Simulation summary

polar orthorhombic HfO2 [Pca21], C at the O position paired with Y at the Hf position (C_O–Y_Hf), charge 0, spin 1/2, on the O site with 4 Hf at a mean 2.18 Å, about C1 symmetry, nucleus: Y with 7 O at 2.16 to 3.00 Å and 1 C at 2.59 Å, part of the defect, 2.59 Å from the atom with the most spin
functional: DD-PBE0 on HSE06 geometries
remark: the electron may be partly the host's own
spin density integrated over the atom's Voronoi cell: 0.026 electrons

4H-SiC, P at the Si position paired with Ti at the Si position (P_Si–Ti_Si), 4H polytype, charge 0, spin 1/2, on the quasi-cubic site of Si and the quasi-cubic site of Si, about C1 symmetry, nucleus: Ti with 4 C at 2.02 to 2.11 Å, part of the defect and with the most spin
functional: DD-PBE0 on HSE06 geometries
spin density integrated over the atom's Voronoi cell: 0.755 electrons